Calculated properties

crystal, space group, theory, Sommerfeld coefficient [mJ/(mol K²)]
tetragonal Zr2AgH2, I4/mmm, PBEsol with the coupling to phonons, 12.00